DFT results

Within DFT-r2SCAN, NaCuInGaTe4 (I-4) is found to have a lowest optical phonon at the zone centre (negative if imaginary) of 37.05 cm⁻¹.
Within DFT-r2SCAN, YSeF (P-6m2) is found to have a lowest optical phonon at the zone centre (negative if imaginary) of 139.8 cm⁻¹, a mean lattice thermal conductivity at 300 K of 8.271 W/(m K), a lattice thermal conductivity across the c axis at 300 K of 8.065 W/(m K), a lattice thermal conductivity along the c axis at 300 K of 8.683 W/(m K) and a mean lattice thermal conductivity at 300 K with a single isotope of each element of 8.519 W/(m K).
CsK2InCl6 (R3) was studied in DFT-PBEsol, where its lowest optical phonon at the zone centre (negative if imaginary) equals 40.45 cm⁻¹, its mean electronic relative permittivity equals 2.563, its long-wavelength refractive index (mean over directions) equals 1.601 and its birefringence (extraordinary less ordinary index) equals -0.005.
Within DFT-r2SCAN, Bi2O2Te (I4/mmm) ((110) in-plane biaxial strain of +1.6%, no out-of-plane cell relaxation) is found to have a lowest optical phonon at the zone centre (negative if imaginary) of -37.37 cm⁻¹.
Within SevenNet-l3i5 (machine-learned potential), NiAl2 (Cmmm) is found to have a lowest optical phonon at the zone centre (negative if imaginary) of 71.37 cm⁻¹.
Within DFT-r2SCAN, Ti2PdSb3 (P-4m2) (with the lattice vectors of Hf2PdSb3) is found to have a lowest optical phonon at the zone centre (negative if imaginary) of 45.87 cm⁻¹.
A15 Fe (Pm-3n) (-1.2% biaxial strain in the (001) plane) was studied in MEAM (force field), where its lowest optical phonon at the zone centre (negative if imaginary) equals 131.1 cm⁻¹.
InAsS3Se (P1) was studied in DFT-PBEsol, where its lowest optical phonon at the zone centre (negative if imaginary) equals 59.11 cm⁻¹, its mean electronic relative permittivity equals 7.266 and its long-wavelength refractive index (mean over directions) equals 2.696.
Within DFT (LDA), 1T-TaS2 (P-3m1) is found to have a lowest optical phonon at the zone centre (negative if imaginary) of 235.1 cm⁻¹.
PbSbTe3 (P21/m) was studied in DFT (LDA), where its lowest optical phonon at the zone centre (negative if imaginary) equals 33.10 cm⁻¹.
Sc3AlN4 (Pm-3m) (at 2 GPa) was studied in DFT-r2SCAN, where its lowest optical phonon at the zone centre (negative if imaginary) equals -115.6 cm⁻¹.
BaSiF6 (R-3m) (ε_[0001] = +1%, uniaxial) was studied in DFT-r2SCAN, where its lowest optical phonon at the zone centre (negative if imaginary) equals -27.08 cm⁻¹.